Computed values

compound; symmetry; method; mass density [g/cm3]; ΔE vs. competing phases [meV per atom]; crystal binding energy relative to isolated atoms [eV/atom]; experimental value
potassium hexafluoroantimonate(V) (KSbF6); R-3, no. 148; r2SCAN+rVV10; 4.02; -247; 3.95; KSbF6 (cubic, Ia-3): density 3.457 g/cm³